First-principles data

compound & space group & functional & calculated band gap [eV] \\
\hline
Cu$_{2}$F$_{5}$ & #15 & r2SCAN meta-GGA & 0.40 \\